Calculated properties

PET-OMat-S (machine-learned potential) gives Ga substituting for Al in Hf4NiAl (I422) (1 in 4) a ΔE_sub of -0.37 eV.
r2SCAN+D3(BJ)-ATM gives oxygen on the phosphorus site in AgCu5P (No. 123) (1 of 4 replaced) a ΔE_sub of 0.33 eV.
PET-OMat-S (machine-learned potential) predicts that palladium on the zirconium site in ZrNi2Si2 (No. 139) (1 of 5 replaced) has a ΔE_sub of 2.92 eV.
HSE06 hybrid DFT predicts that bromine on the selenium site (site 3 of 4) in Li2ZnGeSe4 (No. 7) (1 of 16 replaced) has a ΔE_sub of 0.42 eV.
HSE06 hybrid DFT predicts that chromium on the cobalt site in CoPt3 (No. 221) (1 of 8 replaced) has a ΔE_sub of 0.25 eV.
r2SCAN meta-GGA gives selenium on the boron site (3-fold site) in UFe2B6 (No. 71) (1 of 18 replaced) (remark: doubtful: it includes the strain energy of another functional's geometry) a ΔE_sub of 5.18 eV.
DFT (PBEsol) predicts that sulfur on the nitrogen site (site 5 of 8) in Cr2TiNbN4 (No. 1) (1 of 16 replaced) has a ΔE_sub of 1.84 eV.
HSE06 hybrid DFT gives gallium on the aluminum site (site 3 of 3) in BaSc4Al5 (No. 123) (1 of 20 replaced) a ΔE_sub of -0.22 eV.
r2SCAN meta-GGA predicts that nickel on the platinum site in SrPt2Cd4 (No. 136) (1 of 8 replaced) has a ΔE_sub of 1.53 eV.
DFT (PBEsol) predicts that Hf substituting for Ta in NaBa3TaO6 (R-3c) (1 in 4) has a ΔE_sub of 1.49 eV.
SCAN+rVV10 gives Ag substituting for Ca in Ca2Al2O5 (Ima2) (1 in 8) (remark: doubtful: it includes the strain energy of another functional's geometry) a ΔE_sub of 7.29 eV.
MACE-MPA-0 (machine-learned potential) gives silicon on the germanium site (9-fold site) in CuCo2Ge2 (No. 13) (1 of 12 replaced) a ΔE_sub of -0.46 eV.
r2SCAN meta-GGA gives iron on the molybdenum site in TaMo2 (No. 139) (1 of 18 replaced) a ΔE_sub of 1.17 eV.
MACE-MPA-0 (machine-learned potential) predicts that Co substituting for Pt in La2ScPt2 (P4/mbm) (1 in 12) has a ΔE_sub of 2.33 eV.
MS-B86bl predicts that lanthanum on the yttrium site in Ba2YPdO6 (No. 225) (1 of 4 replaced) (remark: doubtful: it includes the strain energy of another functional's geometry) has a ΔE_sub of 0.82 eV.
DFT-LDA predicts that chlorine on the sulfur site (site 3 of 4) in PbSn3S4 (No. 6) (1 of 16 replaced) has a ΔE_sub of -0.17 eV.
AM05 gives arsenic on the sulfur site (site 2 of 6) in Cd7S6Se (No. 160) (1 of 18 replaced) (remark: doubtful: it includes the strain energy of another functional's geometry) a ΔE_sub of 2.39 eV.
DFT (PBEsol) gives P substituting for N (next to 2 In, 3 Sc and 1 Y) in Y3Sc2InN6 (Cm) (1 in 12) a ΔE_sub of 2.03 eV.
PET-OMat-S (machine-learned potential) gives selenium on the sulfur site (site 7 of 10) in HfZr3NbS10 (No. 156) (1 of 30 replaced) (remark: doubtful: it includes the strain energy of another functional's geometry) a ΔE_sub of 0.39 eV.
optB88-vdW gives iron on the magnesium site in MgSc3S (No. 221) (1 of 8 replaced) (remark: doubtful: it includes the strain energy of another functional's geometry) a ΔE_sub of 1.07 eV.
MACE-MPA-0 (machine-learned potential) predicts that rhodium on the copper site (site 1 of 2) in kesterite Cu2ZnGeS4 (No. 82) (1 of 10 replaced) has a ΔE_sub of 1.26 eV.
r2SCAN+SOC predicts that cadmium on the magnesium site in MgLaCuGa (No. 216) (1 of 8 replaced) has a ΔE_sub of 0.08 eV.
rMS-RPBEl gives aluminum on the tantalum site (site 1 of 2) in 4Hb-TaS2 (1 of 12 replaced) (remark: doubtful: it includes the strain energy of another functional's geometry) a ΔE_sub of 0.67 eV.
r2SCAN+SOC predicts that Ga substituting for Zn in MgYAu2Zn2 (P-3m1) (1 in 12) (remark: doubtful: it includes the strain energy of another functional's geometry) has a ΔE_sub of -0.24 eV.